tetragonal CdSn4S2Te3 (space group #139) was studied in r²SCAN+SOC, where its calculated bandgap equals 0.00 eV.
trigonal Ge2SnS2Te (space group #156) was studied in LC-ωPBE, where its calculated bandgap equals 3.61 eV.
tetragonal CrNi2Al3 (space group #123) (-2% biaxial strain in the (001) plane) was studied in BEEF-vdW (remark: not the ground state), where its calculated bandgap equals 0.00 eV.
Measurements on FeSi2 (Cmce) find a band gap of 0.86 eV (β, quasidirect). Within GLLB-SC, orthorhombic FeSi2 is found to have a calculated bandgap of 1.20 eV.